According to r²SCAN+rVV10, Ca2SbBr (R-3m) has a static k value of 14.3.
According to DFT-HSE06, Cs2ZrO3 (Cmcm) has a static k value of 16.8.
At the DFT-r2SCAN level, trigonal AgCdLaP₂ (P3m1) shows a static k value of 24.6.
At the DFT-r2SCAN level, trigonal Cs₂F₆Ge (P-3m1) shows a static k value of 6.1.
According to DFT-PBEsol, cubic F₆KTa (Fm-3m) has a static k value of 3.7.
According to DFT-r2SCAN, trigonal Cs₂F₆Pb (P-3m1) has a static k value of 6.8.